C3Si2 (R3m), -3% biaxial strain in the (11-20) plane, other dimensions held
functional: GFN1-xTB (tight binding)
strain-induced change in total energy: 35.35 meV/atom
mean in-plane stress σ∥ (positive = tensile): -19.75 GPa

Hg4Zn4S7Se (P3m1), -4.5% uniaxial strain along [0001]
functional: Stillinger-Weber (force field)
remark: without LO-TO splitting
maximum zone-center phonon frequency (no LO-TO splitting): 498 cm⁻¹

SnSi3C2Ge2 (Pm), +1.2% shear strain between [001] and [010]
functional: PBEsol
remark: doubtful: the k-mesh, or the interpolation on it, may be too coarse
electronic DOS in a window of about ±0.2 eV centered on the Fermi energy: 0.243 states/eV per atom

CaTlVO4 (P212121)
functional: PBE+U
maximum spin magnetic moment on a single atom: 0.000 μ_B

HfTaN (Pm), Pm order with 50% unlike pairs
functional: PBEsol
electronic DOS in a window of about ±0.4 eV centered on the Fermi energy: 0.371 states/eV per atom

Ag3ClBr2 (P-6m2)
functional: PET-OMat-S (machine-learned potential)
V/N: 24.3 Å³/atom

ZrTiS2Se2, two-dimensional structure, +0.5% uniaxial strain in its plane, at right angles to a shortest lattice vector
functional: PBE
conduction band minimum below the vacuum level: 5.52 eV

FeRuP (Amm2), on the lattice of FeCoP
functional: PBE
electronic DOS in a window of about ±0.2 eV centered on the Fermi energy: 0.729 states/eV per atom
spin polarization near EF: 48.27 %
maximum spin magnetic moment on a single atom: 1.596 μ_B

Zr3Co8Al (R3m), -1.2% uniaxial strain along [0001]
functional: CHGNet 0.3.0 (machine-learned potential)
V/N: 13.3 Å³/atom

CoFe (Cmmm), -1% biaxial strain in the (001) plane
functional: PBE
theoretical VBM–CBM gap: 0.00 eV
lab value: unstrained CoFe (phase not stated): band gap 0 eV (metallic, no gap)

molybdenum diselenide (MoSe2), two-dimensional structure, -2% biaxial strain in its plane
functional: MACE-MPA-0+D3(BJ) (machine-learned potential)
minimum optical phonon frequency ω_min at the Γ point (imaginary modes negative): 158.8 cm⁻¹

CoNi3Si4 (Pm), -1.5% biaxial strain in the (010) plane
functional: optB88-vdW
electronic DOS in a window of about ±0.2 eV centered on the Fermi energy: 0.264 states/eV per atom

α-germanium nitride, +2% uniaxial strain along [0001]
functional: PET-OMat-S+D3(BJ) (machine-learned potential)
strain-induced change in total energy: 4.077 meV/atom
stress along the uniaxial loading direction (positive for tension): 5.252 GPa

BiSb3Se6, two-dimensional structure
functional: HSE06@PBE
theoretical lowest direct bandgap: 1.348 eV

Cs3BrI2 (C2/m), +3% biaxial strain in the (010) plane, other dimensions held
functional: PBEsol
avg. NN distance rNN: 3.840 angstrom
shortest bond length from Br to its first coordination sphere: 3.781 angstrom
largest Br–ligand distance in the first coordination shell: 3.988 angstrom

Sn2PbSi (Pmm2), on the lattice of Sn2GeSi
functional: PBEsol
theoretical VBM–CBM gap: 0.00 eV